Simulation summary

1. orthorhombic NbTaSc2O8 (#21): MS2 (remark: doubtful) electron effective mass m* 0.50 mₑ
2. GdAl2GaO6 (Cm): PBEsol electron effective mass m* 0.37 mₑ